- orthorhombic GeSi₃ (space group #59): HISS calculated minimum direct energy gap 1.530 eV
- orthorhombic AgAuK₂O₄ (space group #38), (010) surface, 8.6 Å film: HSE06 hybrid DFT calculated minimum direct energy gap 2.420 eV